Simulation summary

Calculations on ReSnF6 in R-3, #148 with r2SCAN yield an average volume per atom of 16.3 Å^3/atom. Calculations on AlIr3NiSi3 in R3, #146 with r2SCAN yield a formation energy from the elements of -0.69 eV/atom. Calculations on Rb3CuSnO5 in P21/m with r2SCAN+rVV10 yield an average volume per atom of 18.9 Å^3/atom. With r2SCAN, we obtain for Hg5NdAs2 in P4/nmm, #129 (without spin polarization) an average volume per atom of 24.9 Å^3/atom. Calculations on Al2Tc in I4/mmm, #139 (compare: structure) with PBEsol yield a V_PBEsol of 14.20 Å^3/atom, an energy of formation ΔEf (GGA-PBEsol) of -0.375 eV/atom and a PBEsol max. site moment of 0.25 μB. With a fit to the RPA's screening (on r2SCAN's bands), we obtain for ScSr2KSe4 in Cmmm, #65 a screening wavenumber of 1.20 Å⁻¹. Calculations on Zn2Rh4KP2 in I4/mmm, #139 with r2SCAN yield an average volume per atom of 17.0 Å^3/atom. With HSE06, we obtain for rock-salt potassium fluoride a computed direct band gap of 8.10 eV and a ρ of 2.49 g/cm3. Experiment gives it a band gap of 11.0 eV (NaCl structure, approximate value) and a density of 2.5 g/cm³ (NaCl structure). With r2SCAN+U, we obtain for elpasolite CoKCs2F6 an average volume per atom of 18.2 Å^3/atom. Calculations on tellurium trioxide in Fd-3m, #227 with PBE yield a net spin moment of 0.00 μB per atom. Calculations on calcium hexafluoroplumbate in Fm-3m, #225 with r2SCAN yield a net spin moment of 0.00 μB per atom. Calculations on CaLi3F5 in Cmcm, #63 with r2SCAN yield a formation energy from the elements of -3.49 eV/atom. Calculations on chromium diboride in P63/mmc, #194 with r2SCAN yield a ρ of 5.76 g/cm3, a decomposition energy (negative if stable) of 471 meV atom⁻¹, an energy of cohesion of 5.17 eV/atom and a density of states at the Fermi level of 0.46 per eV per atom. Experimentally, CrB2 (P6/mmm) has a density of 5.2 g/cm³. With r2SCAN, we obtain for NbCrCa2O6 in P21/c, #14 a ρ of 4.66 g/cm3, a decomposition energy (negative if stable) of -36 meV atom⁻¹ and an energy of cohesion of 6.19 eV/atom. Calculations on SnTl2S3 in Cmcm, #63 with PBE yield a net spin moment of 0.00 μB per atom. With PBE, we obtain for IrOsYB2 in Fdd2, #43 a net spin moment of 0.00 μB per atom. With HSE06, we obtain for AgTlF2 in C2/c, #15 a computed band-gap energy of 2.46 eV. With r2SCAN, we obtain for Li7N2F in R-3m an average volume per atom of 8.6 Å^3/atom. Calculations on NbTiFeO6 in Pna21, #33 with r2SCAN+U yield a formation energy from the elements of -2.66 eV/atom. Calculations on CaPdIn in Pnma with r2SCAN+rVV10 yield a ρ of 6.49 g/cm3, a decomposition energy (negative if stable) of -27 meV atom⁻¹, an energy of cohesion of 3.86 eV/atom and a density of states at the Fermi level of 0.43 per eV per atom. Calculations on SnPbCs2I6 in Fm-3m, #225 with r2SCAN yield an average volume per atom of 49.6 Å^3/atom. With r2SCAN, we obtain for LuNi3Sn2 in P-62m a net spin moment of 0.00 μB per atom. Calculations on hexagonal lanthanum phosphate with PBEsol yield an αK_T (PBEsol, 300 K) of 1.15 MPa/K. With r2SCAN+U+V (U and V by linear response), we obtain for CrClF2 in I41/amd, #141 (element: Cr) a largest atomic magnetic moment from r²SCAN+U+V of 2.45 μB. Calculations on ScPbF5 in P4/nmm, #129 with HSE06 yield a computed direct band gap of 6.82 eV. Calculations on vanadium monoxide in Cmc21, #36 (transition: Néel) with r2SCAN+U linear response yield a θCW (linear response) of -1717 K. With r2SCAN+U fit to orders, we obtain for RhNiF6 in R-3, #148 a spin-wave bandwidth from exchange constants fitted to magnetic orderings of 50 meV, a Curie-Weiss temperature from energy mapping of 63 K and a spin wave stiffness coefficient from exchange constants fitted to spin configurations of 67 meV Å². With r2SCAN, we obtain for Li2Mn3O(BO3)2 in Cc a ρ of 3.57 g/cm3, a decomposition energy (negative if stable) of 36 meV atom⁻¹ and an energy of cohesion of 5.47 eV/atom. With PBE, we obtain for Fe3Co4B in Cmcm a formation energy from the elements of -0.10 eV/atom. With r2SCAN+U, we obtain for FeCoF8 in P-1, #2 a ρ of 3.58 g/cm3. With a learned potential, on a structure that the potential relaxed and DFT didn't, we obtain for AlH12TeBrO9 in R3, #146 a volume of the MLFF-optimized structure without DFT optimization of 10.24 Å^3/atom, a formation energy from a machine-learning potential on its own relaxed structure without DFT relaxation of -1.268 eV/atom and a ΔE_MLIP vs. competing phases (MLIP-relaxed, not DFT-relaxed) of 71 meV atom⁻¹. Calculations on arsenic trichloride in P212121, #19 with r2SCAN+D4 yield an E_latt of 53.9 kJ/mol.